DFT-PBEsol run on YFe₄Ge₂, slab model of the (100) surface, approximately 7 Å thick, with Si on the outermost Ge sites finished: net spin moment = 0.68 Bohr magnetons per atom
DFT-r2SCAN run on orthorhombic Pd₄Ni₂Ge₂Si (#38) finished: DOS within ~0.4 eV of EF = 0.267 states/eV per atom
optPBE-vdW run on cubic Nb (#229), Lu_Nb, site fraction 1/32 finished: DOS within ~0.4 eV of EF = 1.424 states/eV per atom
DFT-PBEsol run on Mg2Cd2S3Se (R3m), neutral S vacancy (site 1 of 3), 32-atom cell, from the pure elements finished: E_form = 3.51 eV
r²SCAN+rVV10 run on trigonal Nb₂WSe₂Te₄ (#156), neutral W_Te (site 4 of 4), 36 atoms/cell finished: DOS within ~0.4 eV of EF = 0.462 states/eV per atom
DFT-PBEsol run on hexagonal Cu₁₀Sn₃ (#176), Au_Cu (site 2 of 4), site fraction 1/20 finished: DOS within ~0.4 eV of EF = 0.237 states/eV per atom
r²SCAN-L run on monoclinic Hf₃Cu₄Si₄ (#12), neutral Hᵢ, 33 atoms/cell finished: DOS within ~0.4 eV of EF = 0.377 states/eV per atom
PET-OMat-S (machine-learned potential) run on rhombohedral Cr₄BiSe₈ (#166), Fe_Cr (site 1 of 2), site fraction 1/8 finished: substitution energy = 0.85 eV